Relaxed structures from a DFT study of these cases, among others:
- an antiparallel bilayer of GaSe-type AlSe on HfSe2 in AbC AccA stacking; sites lettered from the bottom, anions in capitals, strained to a common lattice
- an antiparallel bilayer of GaSe-type AlSe on HfSe2 in AbC BaaB stacking; sites lettered from the bottom, anions in capitals, strained to a common lattice
- an antiparallel bilayer of GaSe-type AlSe on HfSe2 midway between AbC AccA and AbC BaaB stacking; sites lettered from the bottom, anions in capitals, strained to a common lattice
- an antiparallel bilayer of GaSe-type AlSe on HfSe2 in AbC CbbC stacking; sites lettered from the bottom, anions in capitals, strained to a common lattice
- an antiparallel bilayer of GaSe-type AlSe on HfSe2 sliding from AbC AccA to AbC BaaB stacking; sites lettered from the bottom, anions in capitals, strained to a common lattice
- an antiparallel bilayer of GaSe-type AlSe on HfSe2 with its upper layer shifted 1/6 of the cell's long diagonal from AbC CbbC stacking; sites lettered from the bottom, anions in capitals, strained to a common lattice
- an antiparallel bilayer of GaSe-type AlSe on HfSe2 with its upper layer shifted 5/12 of the cell's long diagonal from AbC CbbC stacking; sites lettered from the bottom, anions in capitals, strained to a common lattice
- an antiparallel bilayer of GaSe-type AlSe on HfSe2 with its upper layer shifted 7/12 of the cell's long diagonal from AbC CbbC stacking; sites lettered from the bottom, anions in capitals, strained to a common lattice

They can include metastable forms, forms that only their symmetry keeps from distorting, and reference structures, such as a clean host or a free molecule. Many lattices were held, and may come from another functional.

A free-standing sheet (1 Hf and 2 Se atoms), relaxed in r2SCAN+rVV10:
3
Lattice="3.2429 -1.8723 0 3.2429 1.8723 0 0 0 18" pbc="T T F"
Se 0 0 7.44
Hf 2.162 0 9
Se 4.324 0 10.56

A free-standing sheet (2 Al, 1 Hf and 4 Se atoms), relaxed in r2SCAN+rVV10:
7
Lattice="3.2429 -1.8723 0 3.2429 1.8723 0 0 0 26" pbc="T T F"
Se 0 0 7.072
Hf 2.162 0 8.633
Se 4.324 0 10.193
Se 4.324 0 14.045
Al 2.162 0 15.19
Al 2.162 0 17.766
Se 4.324 0 18.911

A free-standing sheet (2 Al, 1 Hf and 4 Se atoms), relaxed in r2SCAN+rVV10 with the layers' lateral shift held:
7
Lattice="3.2429 -1.8723 0 3.2429 1.8723 0 0 0 26" pbc="T T F"
Se 0.001 0 7.217
Hf 2.164 0 8.778
Se 4.32 0 10.338
Se 5.421 0 13.917
Al 3.255 0 15.061
Al 3.229 0 17.637
Se 5.391 0 18.782

A free-standing sheet (2 Al, 1 Hf and 4 Se atoms), relaxed in r2SCAN+rVV10:
7
Lattice="3.2429 -1.8723 0 3.2429 1.8723 0 0 0 26" pbc="T T F"
Se 0 0 7.366
Hf 2.162 0 8.927
Se 4.324 0 10.488
Se 0 0 13.738
Al 4.324 0 14.883
Al 4.324 0 17.46
Se 0 0 18.604

A free-standing sheet (2 Al, 1 Hf and 4 Se atoms), relaxed in r2SCAN+rVV10 with the layers' lateral shift held:
7
Lattice="3.2429 -1.8723 0 3.2429 1.8723 0 0 0 26" pbc="T T F"
Se 6.485 0 7.345
Hf 2.161 0 8.906
Se 4.326 0 10.466
Se 0.533 0 13.772
Al 4.858 0 14.916
Al 4.871 0 17.493
Se 0.548 0 18.637

A free-standing sheet (2 Al, 1 Hf and 4 Se atoms), relaxed in r2SCAN+rVV10 with the layers' lateral shift held:
7
Lattice="3.2429 -1.8723 0 3.2429 1.8723 0 0 0 26" pbc="T T F"
Se 0 0 7.307
Hf 2.162 0 8.867
Se 4.325 0 10.428
Se 1.078 0 13.806
Al 5.402 0 14.951
Al 5.407 0 17.528
Se 1.084 0 18.672

A free-standing sheet (2 Al, 1 Hf and 4 Se atoms), relaxed in r2SCAN+rVV10 with the layers' lateral shift held:
7
Lattice="3.2429 -1.8723 0 3.2429 1.8723 0 0 0 26" pbc="T T F"
Se 0 0 7.314
Hf 2.163 0 8.874
Se 4.323 0 10.435
Se 1.625 0 13.795
Al 5.947 0 14.94
Al 5.943 0 17.517
Se 1.619 0 18.661

A free-standing sheet (2 Al, 1 Hf and 4 Se atoms), relaxed in r2SCAN+rVV10:
7
Lattice="3.2429 -1.8723 0 3.2429 1.8723 0 0 0 26" pbc="T T F"
Se 0 0 7.335
Hf 2.162 0 8.895
Se 4.324 0 10.457
Se 2.162 0 13.762
Al 0 0 14.907
Al 0 0 17.483
Se 2.162 0 18.628

A free-standing sheet (2 Al, 1 Hf and 4 Se atoms), relaxed in r2SCAN+rVV10 with the layers' lateral shift held:
7
Lattice="3.2429 -1.8723 0 3.2429 1.8723 0 0 0 26" pbc="T T F"
Se 6.485 0 7.207
Hf 2.16 0 8.767
Se 4.327 0 10.327
Se 3.23 0 13.924
Al 1.071 0 15.069
Al 1.092 0 17.645
Se 3.255 0 18.79

A free-standing sheet (1 Hf and 2 Se atoms), relaxed in rev-vdW-DF2:
3
Lattice="3.2433 -1.8725 0 3.2433 1.8725 0 0 0 18" pbc="T T F"
Se 0 0 7.423
Hf 2.162 0 9
Se 4.324 0 10.577

A free-standing sheet (2 Al and 2 Se atoms), relaxed in rev-vdW-DF2:
4
Lattice="3.2433 -1.8725 0 3.2433 1.8725 0 0 0 19" pbc="T T F"
Se 0 0 7.036
Al 2.162 0 8.211
Al 2.162 0 10.789
Se 0 0 11.964

A free-standing sheet (2 Al, 1 Hf and 4 Se atoms), relaxed in rev-vdW-DF2:
7
Lattice="3.2433 -1.8725 0 3.2433 1.8725 0 0 0 26" pbc="T T F"
Se 0 0 7.092
Hf 2.162 0 8.67
Se 4.324 0 10.247
Se 4.324 0 13.977
Al 2.162 0 15.155
Al 2.162 0 17.734
Se 4.324 0 18.91

A free-standing sheet (2 Al, 1 Hf and 4 Se atoms), relaxed in rev-vdW-DF2 with the layers' lateral shift held:
7
Lattice="3.2433 -1.8725 0 3.2433 1.8725 0 0 0 26" pbc="T T F"
Se 0.001 0 7.222
Hf 2.165 0 8.8
Se 4.321 0 10.377
Se 5.423 0 13.86
Al 3.257 0 15.037
Al 3.228 0 17.616
Se 5.39 0 18.792

A free-standing sheet (2 Al, 1 Hf and 4 Se atoms), relaxed in rev-vdW-DF2:
7
Lattice="3.2433 -1.8725 0 3.2433 1.8725 0 0 0 26" pbc="T T F"
Se 0 0 7.374
Hf 2.162 0 8.952
Se 4.324 0 10.531
Se 0 0 13.679
Al 4.324 0 14.856
Al 4.324 0 17.436
Se 0 0 18.612

A free-standing sheet (2 Al, 1 Hf and 4 Se atoms), relaxed in rev-vdW-DF2 with the layers' lateral shift held:
7
Lattice="3.2433 -1.8725 0 3.2433 1.8725 0 0 0 26" pbc="T T F"
Se 6.486 0 7.347
Hf 2.161 0 8.926
Se 4.326 0 10.504
Se 0.53 0 13.716
Al 4.856 0 14.894
Al 4.874 0 17.473
Se 0.55 0 18.649

A free-standing sheet (2 Al, 1 Hf and 4 Se atoms), relaxed in rev-vdW-DF2 with the layers' lateral shift held:
7
Lattice="3.2433 -1.8725 0 3.2433 1.8725 0 0 0 26" pbc="T T F"
Se 0 0 7.315
Hf 2.162 0 8.893
Se 4.325 0 10.472
Se 1.077 0 13.747
Al 5.401 0 14.924
Al 5.409 0 17.504
Se 1.085 0 18.679

A free-standing sheet (2 Al, 1 Hf and 4 Se atoms), relaxed in rev-vdW-DF2 with the layers' lateral shift held:
7
Lattice="3.2433 -1.8725 0 3.2433 1.8725 0 0 0 26" pbc="T T F"
Se 0 0 7.32
Hf 2.163 0 8.898
Se 4.323 0 10.477
Se 1.625 0 13.737
Al 5.948 0 14.914
Al 5.943 0 17.494
Se 1.619 0 18.67

A free-standing sheet (2 Al, 1 Hf and 4 Se atoms), relaxed in rev-vdW-DF2:
7
Lattice="3.2433 -1.8725 0 3.2433 1.8725 0 0 0 26" pbc="T T F"
Se 0 0 7.333
Hf 2.162 0 8.909
Se 4.324 0 10.489
Se 2.162 0 13.711
Al 0 0 14.888
Al 0 0 17.467
Se 2.162 0 18.643

A free-standing sheet (2 Al, 1 Hf and 4 Se atoms), relaxed in rev-vdW-DF2 with the layers' lateral shift held:
7
Lattice="3.2433 -1.8725 0 3.2433 1.8725 0 0 0 26" pbc="T T F"
Se 6.486 0 7.21
Hf 2.16 0 8.788
Se 4.327 0 10.366
Se 3.229 0 13.869
Al 1.071 0 15.046
Al 1.093 0 17.625
Se 3.256 0 18.801

A free-standing sheet (2 Al and 2 Se atoms), relaxed in optB86b-vdW:
4
Lattice="3.2385 -1.8698 0 3.2385 1.8698 0 0 0 19" pbc="T T F"
Se 0 0 7.033
Al 2.159 0 8.211
Al 2.159 0 10.789
Se 0 0 11.967

A free-standing sheet (2 Al, 1 Hf and 4 Se atoms), relaxed in optB86b-vdW:
7
Lattice="3.2385 -1.8698 0 3.2385 1.8698 0 0 0 26" pbc="T T F"
Se 0 0 7.087
Hf 2.159 0 8.667
Se 4.318 0 10.247
Se 4.318 0 13.976
Al 2.159 0 15.157
Al 2.159 0 17.736
Se 4.318 0 18.915

A free-standing sheet (2 Al, 1 Hf and 4 Se atoms), relaxed in optB86b-vdW with the layers' lateral shift held:
7
Lattice="3.2385 -1.8698 0 3.2385 1.8698 0 0 0 26" pbc="T T F"
Se 0.001 0 7.215
Hf 2.161 0 8.795
Se 4.315 0 10.375
Se 5.416 0 13.86
Al 3.252 0 15.041
Al 3.223 0 17.619
Se 5.381 0 18.798

A free-standing sheet (2 Al, 1 Hf and 4 Se atoms), relaxed in optB86b-vdW:
7
Lattice="3.2385 -1.8698 0 3.2385 1.8698 0 0 0 26" pbc="T T F"
Se 0 0 7.364
Hf 2.159 0 8.945
Se 4.318 0 10.526
Se 0 0 13.682
Al 4.318 0 14.862
Al 4.318 0 17.441
Se 0 0 18.62

A free-standing sheet (2 Al, 1 Hf and 4 Se atoms), relaxed in optB86b-vdW with the layers' lateral shift held:
7
Lattice="3.2385 -1.8698 0 3.2385 1.8698 0 0 0 26" pbc="T T F"
Se 6.476 0 7.339
Hf 2.158 0 8.919
Se 4.32 0 10.5
Se 0.529 0 13.718
Al 4.849 0 14.899
Al 4.867 0 17.478
Se 0.55 0 18.657

A free-standing sheet (2 Al, 1 Hf and 4 Se atoms), relaxed in optB86b-vdW with the layers' lateral shift held:
7
Lattice="3.2385 -1.8698 0 3.2385 1.8698 0 0 0 26" pbc="T T F"
Se 0 0 7.306
Hf 2.159 0 8.886
Se 4.319 0 10.467
Se 1.075 0 13.749
Al 5.394 0 14.929
Al 5.402 0 17.508
Se 1.084 0 18.687

A free-standing sheet (2 Al, 1 Hf and 4 Se atoms), relaxed in optB86b-vdW with the layers' lateral shift held:
7
Lattice="3.2385 -1.8698 0 3.2385 1.8698 0 0 0 26" pbc="T T F"
Se 0 0 7.312
Hf 2.16 0 8.892
Se 4.317 0 10.473
Se 1.623 0 13.738
Al 5.94 0 14.919
Al 5.934 0 17.498
Se 1.616 0 18.677

A free-standing sheet (2 Al, 1 Hf and 4 Se atoms), relaxed in optB86b-vdW:
7
Lattice="3.2385 -1.8698 0 3.2385 1.8698 0 0 0 26" pbc="T T F"
Se 0 0 7.325
Hf 2.159 0 8.904
Se 4.318 0 10.486
Se 2.159 0 13.712
Al 0 0 14.892
Al 0 0 17.472
Se 2.159 0 18.651

A free-standing sheet (2 Al, 1 Hf and 4 Se atoms), relaxed in optB86b-vdW with the layers' lateral shift held:
7
Lattice="3.2385 -1.8698 0 3.2385 1.8698 0 0 0 26" pbc="T T F"
Se 6.476 0 7.204
Hf 2.157 0 8.784
Se 4.321 0 10.364
Se 3.224 0 13.869
Al 1.069 0 15.049
Al 1.092 0 17.628
Se 3.252 0 18.807

A free-standing sheet (1 Hf and 2 Se atoms), relaxed in LDA:
3
Lattice="3.1916 -1.8427 0 3.1916 1.8427 0 0 0 18" pbc="T T F"
Se 0 0 7.439
Hf 2.128 0 9
Se 4.255 0 10.561

A free-standing sheet (2 Al and 2 Se atoms), relaxed in LDA:
4
Lattice="3.1916 -1.8427 0 3.1916 1.8427 0 0 0 19" pbc="T T F"
Se 0 0 7.048
Al 2.128 0 8.22
Al 2.128 0 10.78
Se 0 0 11.952

A free-standing sheet (2 Al, 1 Hf and 4 Se atoms), relaxed in LDA:
7
Lattice="3.1916 -1.8427 0 3.1916 1.8427 0 0 0 26" pbc="T T F"
Se 0 0 7.168
Hf 2.128 0 8.73
Se 4.255 0 10.292
Se 4.255 0 13.938
Al 2.128 0 15.112
Al 2.128 0 17.673
Se 4.255 0 18.845

A free-standing sheet (2 Al, 1 Hf and 4 Se atoms), relaxed in LDA with the layers' lateral shift held:
7
Lattice="3.1916 -1.8427 0 3.1916 1.8427 0 0 0 26" pbc="T T F"
Se 0 0 7.303
Hf 2.129 0 8.865
Se 4.254 0 10.428
Se 5.334 0 13.817
Al 3.204 0 14.991
Al 3.178 0 17.553
Se 5.305 0 18.724

A free-standing sheet (2 Al, 1 Hf and 4 Se atoms), relaxed in LDA:
7
Lattice="3.1916 -1.8427 0 3.1916 1.8427 0 0 0 26" pbc="T T F"
Se 0 0 7.48
Hf 2.128 0 9.042
Se 4.255 0 10.607
Se 0 0 13.62
Al 4.255 0 14.794
Al 4.255 0 17.356
Se 0 0 18.528

A free-standing sheet (2 Al, 1 Hf and 4 Se atoms), relaxed in LDA with the layers' lateral shift held:
7
Lattice="3.1916 -1.8427 0 3.1916 1.8427 0 0 0 26" pbc="T T F"
Se 6.382 0 7.446
Hf 2.127 0 9.008
Se 4.257 0 10.573
Se 0.52 0 13.662
Al 4.777 0 14.836
Al 4.798 0 17.398
Se 0.543 0 18.57

A free-standing sheet (2 Al, 1 Hf and 4 Se atoms), relaxed in LDA with the layers' lateral shift held:
7
Lattice="3.1916 -1.8427 0 3.1916 1.8427 0 0 0 26" pbc="T T F"
Se 0 0 7.408
Hf 2.127 0 8.969
Se 4.256 0 10.534
Se 1.058 0 13.696
Al 5.314 0 14.871
Al 5.325 0 17.433
Se 1.069 0 18.604

A free-standing sheet (2 Al, 1 Hf and 4 Se atoms), relaxed in LDA with the layers' lateral shift held:
7
Lattice="3.1916 -1.8427 0 3.1916 1.8427 0 0 0 26" pbc="T T F"
Se 0 0 7.409
Hf 2.128 0 8.97
Se 4.255 0 10.536
Se 1.597 0 13.69
Al 5.852 0 14.864
Al 5.85 0 17.426
Se 1.595 0 18.598

A free-standing sheet (2 Al, 1 Hf and 4 Se atoms), relaxed in LDA:
7
Lattice="3.1916 -1.8427 0 3.1916 1.8427 0 0 0 26" pbc="T T F"
Se 0 0 7.422
Hf 2.128 0 8.982
Se 4.255 0 10.549
Se 2.128 0 13.663
Al 0 0 14.838
Al 0 0 17.4
Se 2.128 0 18.572

A free-standing sheet (2 Al, 1 Hf and 4 Se atoms), relaxed in LDA with the layers' lateral shift held:
7
Lattice="3.1916 -1.8427 0 3.1916 1.8427 0 0 0 26" pbc="T T F"
Se 0 0 7.286
Hf 2.127 0 8.848
Se 4.256 0 10.41
Se 3.182 0 13.83
Al 1.056 0 15.004
Al 1.073 0 17.566
Se 3.201 0 18.737

A free-standing sheet (2 Al, 1 Hf and 4 Se atoms), relaxed in r2SCAN+rVV10 with the layers' lateral shift held:
7
Lattice="3.2429 -1.8723 0 3.2429 1.8723 0 0 0 26" pbc="T T F"
Se 3.243 1.871 7.272
Hf 2.162 -0.002 8.832
Se 4.324 0.003 10.393
Se 1.079 0.453 13.851
Al 5.403 0.457 14.996
Al 5.407 0.481 17.572
Se 1.083 0.481 18.717
